Calculated properties

Sc2GeTe4 (Fd-3m) | HSE06 | calculated E_g^dir: 1.038 eV | harmonic average of the effective mass of holes over crystal directions: 0.307 m₀
Ra2LaOsO6 (Fm-3m), +2% biaxial strain in the (001) plane | HSE06 | max. atomic spin moment m_s: 2.235 μB